DFT results

## cubic intermetallic MoMnCo4 (F-43m, cubic)
DFT-r2SCAN results
small-sphere absorption in water over the 400–700 nm range: 9.5 μm²/μm³
small-sphere absorption in water over the 700–1350 nm range: 4.2 μm²/μm³

## monoclinic platinum selenide (PtSe4) (P2_1/c, monoclinic)
r2SCAN+rVV10 results
⟨q_Bader⟩(Pt): 0.14 e
⟨q_Bader⟩(Se): -0.03 e